Computed values

The (010) surface of VPd5 (space group Cmmm) (5.7 Å film) was studied in r²SCAN+rVV10, where its calculated band gap equals 0.0 eV.
Within HSE06, a neutral Ag vacancy (site 1 of 2) in AuAg3 (space group I4/mmm) (32-atom cell, Au-rich) (remark: doubtful: it includes the strain energy of another functional's geometry) is found to have a defect formation energy of 0.8 eV.
Br substituting for Te in 1T-SiTe2 (space group P-3m1) (1 in 18) was studied in r²SCAN+D3(BJ), where its density of states within about 0.4 eV of the Fermi level equals 0.331 states/eV per atom.
Within PBEsol, a (100) film of YMnSiN (about 7 Å thick (on the ordered crystal's own axes), with Fe for the outermost Mn) is found to have a work function of 3.8 eV.
Hf$_{2}$CrMn$_{3}$ (space group R-3m) was studied in PBEsol+DMFT, where its largest lasting moment of a d shell in the paramagnet equals 0.665 μB and its largest instantaneous moment of a d shell equals 2.126 μB.
Within SOGGA, ordered Sn$_{0.5}$Si$_{2.5}$N$_{4}$ (space group F-43m) is found to have a mean electron mass of 0.46 electron masses.
Within PBEsol, a neutral Au vacancy (site 1 of 3) in Sr2Au4InGa3 (space group P-4m2) (30-atom cell, from the pure elements) is found to have a defect formation energy of 1.2 eV.
Within HSE06, the NiHfAs$_{2}$(100) surface (space group P4/nmm) (film 7.6 angstroms in thickness) is found to have a density of states within about 0.2 eV of the Fermi level of 0.481 states/eV per atom.
Within PBEsol, the CeCoC$_{2}$(010) surface (space group Cc) (film 7.8 angstroms in thickness) is found to have a density of states within about 0.2 eV of the Fermi level of 1.331 states/eV per atom.
Within r2SCAN, the TaVN(11-20) surface (space group P3m1) (film 4.5 angstroms in thickness) is found to have a mean distance to the nearest neighbour of 1.974 Å, a distance between the film's outermost nuclei of 3.011 Å and a shortest distance between two atoms of 1.910 Å.
Within PET-OMat-S (machine-learned potential), the Cd$_{2}$ZnSSe$_{2}$(11-20) surface (space group P3m1) (film 4.1 angstroms in thickness) is found to have a surface energy of 0.2 J/m².
Within HSE06, the $\mathrm{Pb_{In}}$ defect in Mg$_{6}$InSn (space group P4/mmm) (site fraction 1/8) is found to have a substitution energy of 0.1 eV.
A (110) film of Cr4Al (about 9 Å thick ({310} on the underlying cubic axes)) was studied in PBEsol, where its lattice constant a equals 2.857 Å, its lattice constant b equals 9.034 Å, its mean distance to the nearest neighbour equals 2.316 Å and its height between the outermost atoms equals 8.036 Å.
Co$_{2}$AuAgSn$_{4}$ (space group P2/m) was studied in LDA, where its density of states within about 0.4 eV of the Fermi level equals 0.678 states/eV per atom.
Within PBEsol, the $\mathrm{Zn_{Ag}}$ defect (site 2 of 4) in Ag$_{4}$Al$_{7}$ (space group P1) (site fraction 1/12) is found to have a density of states within about 0.4 eV of the Fermi level of 0.298 states/eV per atom.
Within HSE12, the (100) surface of HgTlCl (space group P4/nmm) (8.7 Å film) (remark: doubtful: it includes the strain energy of another functional's geometry) is found to have a surface energy of 0.1 J/m².
Within HSE06, HgZn$_{7}$S$_{4}$Te$_{4}$ (space group P3m1) is found to have a calculated widest gap near the Fermi level of 0.374 eV and a calculated gap between filled and empty levels of 0.374 eV.
Within MACE-MPA-0 (machine-learned potential), CuSn$_{4}$ (space group Ccce) is found to have a bulk modulus of 49 GPa.
Within TM, the $\mathrm{Vac_{La}}$ (q = 0) defect (next to 3 Bi and 3 Te) in La$_{8}$SnBi$_{3}$Te$_{4}$ (space group R-3m) (32-atom cell, μ$_{i}$ = μ$_{i}$(pure element)) (remark: doubtful: it includes the strain energy of another functional's geometry) is found to have a defect formation energy of 3.0 eV.
La$_{2}$AsBi (space group R-3m) was studied in PBEsol, where its bulk modulus equals 61 GPa.
Within MS0, the $\mathrm{Ti_{V}}$ defect (next to 4 Al, 1 Mn and 9 V) in V$_{4}$MnAl (space group P4/mmm) (site fraction 1/16) is found to have a density of states within about 0.4 eV of the Fermi level of 1.030 states/eV per atom.
Within r²SCAN+D3(BJ), the $\mathrm{Se_{i}}$ (q = 0) defect in 2H-vanadium diselenide (space group P6$_{3}$/mmc) (24-atom simulation cell, V-rich chemical potentials) is found to have a defect formation energy of 4.3 eV.
the ZrNb$_{2}$C$_{3}$(010) surface (space group Immm) (film 4.5 angstroms in thickness) was studied in r2SCAN, where its density of states within about 0.2 eV of the Fermi level equals 0.388 states/eV per atom.
Within PBEsol, the (110) surface of Pd8AgGa2 (space group C2/m) (7.6 Å film) is found to have a surface energy of 1.8 J/m².